We ran optB88-vdW//rev-vdW-DF2 on the dissociation step AlH$_2$(N(CH$_3$)$_3$)(ad) → AlH$_2$(ad) + N(CH$_3$)$_3$(ad) on the Al-terminated NiAl(100) slab (remark: this method puts whole depositions too far uphill) and found that its energy of reaction with all species adsorbed separately is 0.00 eV. When the N$_2$O* → N$_2$* + O* step on the (0001) facet of Ru precovered with 1.3 hfac per nm² (1.59 nm² cell, hfac: hexafluoroacetylacetonate) is calculated with r2SCAN+rVV10//rev-vdW-DF2 (remark: not checked against measurements), the energy of reaction with all species adsorbed separately is -3.18 eV. We ran r2SCAN+rVV10//rev-vdW-DF2 on the elementary step RuHCl3* + H* → RuCl3* + H2* on Al/Ru-terminated RuAl(110) (remark: this method puts whole depositions too far uphill; the slab's lower magnetic state isn't used) and found that its energy of reaction with all species adsorbed separately is 0.69 eV. We ran r2SCAN+rVV10 on the reaction Cl* + H* → HCl(g) (recombinative desorption) at two top atoms that face each other across a trough (Ge-Cl and Sn-H) on otherwise H-covered Ge(110) (1.36 nm² cell) (remark: not checked against measurements) and found that its net reaction energy to the desorbed, separated products is 2.06 eV. When the formation of Ta(CH$_3$OH)(CH$_3$O)$_3$N* from Ta(CH$_3$O)$_4$(NH)* on the N-terminated (10$\bar{1}$1) facet of ε-phase TaN is calculated with rev-vdW-DF2 (remark: this method puts whole depositions too far uphill), the energy of reaction with all species adsorbed separately is 0.52 eV. We ran r2SCAN+rVV10//rev-vdW-DF2 on the reaction Rh(EtCp)(cod)* → Rh(cod)* + (EtCp)* on Rh(100) (cod: 1,5-cyclooctadiene) (remark: this method puts whole depositions too far uphill; an adsorbed state has a lower form, perhaps behind a barrier) and found that its energy of reaction with all species adsorbed separately is -2.76 eV. We ran RPBE//r2SCAN+rVV10 on the etch step *TiBr2 + *Br → TiBr3(g) (the Ti is an adatom, and takes Br from the terrace) on Ti(0001) bearing 3.4 terrace Br per nm² (1.19 nm² cell) (remark: not checked against measurements; its electronic state is in doubt; r2SCAN+rVV10's magnetism here may be an artefact; the open-shell product is less sure) and found that its energy change of reaction through to fully separated products is 3.47 eV and its ΔE$_{des}$ of the gaseous product is 3.42 eV. We ran rev-vdW-DF2//r2SCAN+rVV10 on the reaction CoCp(CO)2 → Co(C5H5)(CO)* + CO* (dissociative adsorption) on Pt(111) clean surface (1.07 nm² cell) (remark: not checked against measurements; a structure isn't fully relaxed; its electronic state is in doubt) and found that its ΔE$_{rxn}$ from the separated reactants to the product is -2.86 eV. We ran RPBE//r2SCAN+rVV10 on the ligand transfer F* + AlCl(CH3)2 → CH3* + AlFCl(CH3), which hands CH3 to a top Hf atom (originally bonded to 5 F and 3 O) on fluorinated monoclinic HfO2(-111), with 18.3 F per nm² (1.31 nm² cell) (remark: not checked against measurements; other bonds change too; the starting site has a lower form; the surface is metastable, as it has a lower form) and found that its reaction energy from the strongest-bound state located to the separated products is 1.90 eV. We ran optB88-vdW//rev-vdW-DF2 on the reaction Al(dmap)(CH3)* → Al(CH3)* + dmap* on Al/Cu-terminated θ-CuAl2(101) (dmap: 1-dimethylamino-2-propoxide) (remark: this method puts whole depositions too far uphill) and found that its energy of reaction with all species adsorbed separately is 0.55 eV. We ran rev-vdW-DF2 on CH$_3$CHNHCH$_3$* → CH$_3$CNHCH$_3$* + H* on Co/Si-terminated CoSi$_2$(110) (remark: not checked against measurements) and found that its energy of reaction with all species adsorbed separately is 0.57 eV. We ran HSE06-D3(BJ)//r2SCAN+rVV10 with a ωB97M-V cluster correction on the etch step (*N)SiF3 + HF(g) + HF(g) → *NH + HF(g) + SiF4(g) (HF breaking the last Si-N back bond, with a second HF as the proton's relay; once the site has reacted with 2 HF; the site also has a dative bond to *NH2) on amorphous Si3N4 with 4.3 NH2 and 4.3 NH per nm² (at the Si that starts bonded to F at 1.61, F at 1.61, F at 1.63, N at 1.73 and N at 2.15 Å, whose 1.73 Å bond breaks, 1.16 nm² cell) (remark: not checked against measurements; its edge-sharing tetrahedra may be unusually reactive; one patch of a glass that a learned potential made; one site of one small amorphous model; the by-product is still bonded; the surface is metastable, as it has a lower form) and found that its reaction energy from separated reactants to adsorbed products is -1.42 eV and its desorption energy E$_{des}$ of both gas-phase products is 1.03 eV.